DFT results

Task: estimate the DFT (PBEsol) result for Ba2HgIn in #225.
Answer: formation energy -0.50 eV/atom